crystal, symmetry, case, functional, remark, electron effective mass [m_e]
GaIn3TeSe3, Pm, "nanosheet, 2-layer slab", MVS, -, 0.49
SnGa2I6, R3, "nanosheet, 2-layer slab", LDA, -, 0.44
CdMgSe2, P-4m2, -, r2SCAN, -, 0.17
Na4KCs3Se2Te2, I4mm, -, PBEsol+D3(BJ), -, 0.23
MoWSSe3, P21/m, "nanosheet, 2-layer slab", r²SCAN+D3(BJ), doubtful, 0.83
USeO5, P21/m, "nanosheet, 2-layer slab", rVV10, doubtful, 9.25
BaLi2SiSTeSe2, Cm, -, LDA, -, 0.38
Li3AsSSe3, Cm, -, PBEsol, -, 0.89
Sn3Si3N8, Pm, -, MS2, -, 0.29
SnSi5N8, F-43m, -, PBEsol, -, 0.47
CaP4, P21/c, -, HSE06, -, 0.70
WMo2Se3Te3, Cm, "sheet, 1 layer", vdW-DF-cx, -, 0.52
PbZnTe2, P3m1, "sheet, 2 layers", r2SCAN, -, 0.11
BiSb3Te6, P21/m, -, HISS, -, 0.20
GaIn2AlPAs3, Cm, -, r2SCAN, -, 0.08
SnZnNa2S4, I-42m, -, LDA, -, 0.23
Ba3Si2GeO9, R-3m, -, SCAN+rVV10, -, 0.39
SbAlTe3, P-1, -, HSE06, doubtful: the gap is so narrow that the bands may be inverted, 0.21
Al3In2P2Sb3, Imm2, -, SCAN+rVV10, doubtful, 0.18
AlLaBi2O6, R3, -, PBEsol, -, 0.88
Bi4Ca4SrBa3S2, Amm2, -, r2SCAN, -, 0.24
bromine chloride, Cmcm, -, mTASK, -, 2.24
RaLi2SiS4, I-42m, -, r2SCAN, -, 0.45
CdV2Cl6, C2/m, -, r2SCAN, not the ground state, 0.60
Zn2GeSiAs4, I-4, -, HSE06, -, 0.18
Ti2In2O7, C2/m, -, WC, -, 0.81
NiZn3O4, Cmmm, -, PBEsol, not the ground state; doubtful, 0.22
AlHgCdCuS4, I-4, -, HSEsol, -, 0.18
K4Mg4As2BiSb, I4mm, -, HLE17, -, 0.20
BiGaPd2Ti2, I-42d, -, r²SCAN+D3(BJ), -, 0.87
AlGaSe3, C2/m, "nanosheet, 2-layer slab", vdW-DF-C09, -, 0.21
Si2OSe3, C2/m, -, HSE06+D3, -, 0.80